First-principles data

| Formula | Symmetry | Case | Theory | Remark | Surface energy σ [J m-2] |
|---|---|---|---|---|---|
| Be3W2Si | Cmcm, #63 | (130) slab | r²SCAN | - | 2.5 |
| Ni8GeSi7 | P-1 | (011) surface, no spin | r²SCAN | - | 1.9 |
| Ge4Te5 | P-3m1 | (01-12) surface | r2SCAN+rVV10 | perhaps lowered by a distortion | 0.3 |
| WLiO2 | P-1, #2 | (021) slab | r²SCAN | - | 1.7 |
| ZnBa8B6N12 | Fd-3m, #227 | (210) slab | r²SCAN | perhaps lowered by a distortion | 0.8 |
| Ni16Zr6Ge7 | Fm-3m, #225 | (111) slab, no spin | r²SCAN | - | 2.1 |
| CuMgNaSi | Pmn2_1, #31 | (101) slab | r²SCAN | - | 0.5 |
| Al6PdCa | P4/mmm, #123 | (001) slab | r²SCAN | - | 1.1 |
| Ba4WO7 | P21 | (10-1) surface | r²SCAN | - | 0.7 |
| TaAg3O4 | I-43m, #217 | (100) slab | r²SCAN | perhaps lowered by a distortion | 0.6 |
| Ba4P2S | Cc, #9 | (021) slab | r2SCAN+rVV10 | - | 0.7 |
| Ni2Nb3Si | Imma, #74 | (112) slab, no spin | r²SCAN | - | 2.5 |
| KPt3In5Ga | P-3m1 | (0001) surface | r2SCAN+rVV10 | - | 0.2 |
| Cd3Hg7CuGdTe4Se8 | P1, #1 | (2-10) slab | r2SCAN+rVV10 | - | 0.3 |
| BaP10 | Cmc2_1, #36 | (021) slab | r²SCAN | may be polar | 0.4 |
| RhY8Se7 | Cmmm, #65 | (110) slab | r²SCAN | - | 0.8 |
| CsIn3Br6 | Pnnm | (102) surface | r2SCAN+rVV10 | perhaps lowered by a distortion | 0.2 |
| TaLaON2 | Pna2_1, #33 | (010) slab | r²SCAN | - | 1.4 |
| ZrSiSb | I4/mmm, #139 | (116) slab | r²SCAN | - | 1.1 |
| Ga15GdAs16 | I-43m, #217 | (321) slab | r²SCAN | perhaps lowered by a distortion | 0.9 |
| Ag2Pt | Cmcm, #63 | (130) slab | r2SCAN+rVV10 | - | 1.5 |
| Sn3Cu2Mn2 | Pnma, #62 | (001) slab | r²SCAN | - | 0.8 |
| Y3BO6 | Pnma | (111) surface | r²SCAN | - | 1.2 |
| Mg27Cd8SnTe36 | P-4m2 | (111) surface | r²SCAN | - | 0.4 |
| In2AgTiZr4 | I4/mcm, #140 | (100) slab | r²SCAN | - | 1.6 |
| Cu2LiAsS4 | I-4, #82 | (121) slab | r²SCAN | may be polar | 0.5 |
| ScRbTe2 | I4/mcm, #140 | (301) slab | r2SCAN+rVV10 | - | 0.4 |
| KB4CN3 | Pmm2, #25 | (010) slab | r²SCAN | - | 0.3 |
| Na6LiAl3Ge2O12 | Pc | (310) surface | r²SCAN | may be polar | 1.1 |
| ZnCd2TeSe2 | P3m1, #156 | (01-14) slab | r2SCAN+rVV10 | - | 0.5 |
| CuCaP | P6_3/mmc, #194 | (11-24) slab | r2SCAN+rVV10 | - | 1.2 |
| TiCs2I6 | Fm-3m, #225 | (110) slab | r²SCAN | - | 0.1 |